Computed values

| Formula | Symmetry | Case | Theory | Remark | Result |
|---|---|---|---|---|---|
| HgCd2Te3 | Cm, monoclinic | in the unit cell of HgZn2Te3 | PET-OMAD-S (machine-learned potential) | doubtful: this method may have relaxed the cell to another structure than the given one | bulk modulus 39 GPa |
| AlBi2Se4 | R-3m, rhombohedral | - | HSE06 hybrid DFT | - | density of states within about 0.2 eV of the Fermi level 0.306 states/eV per atom |
| L12 TiPt3 | Pm-3m | +1% uniaxial strain along [001] | DFT (PBEsol) | doubtful | density of states within about 0.2 eV of the Fermi level 0.455 states/eV per atom |
| Al2AsSb | Aem2 | - | BEEF-vdW | doubtful | hole mass (harmonic mean over directions) 0.377 m_e |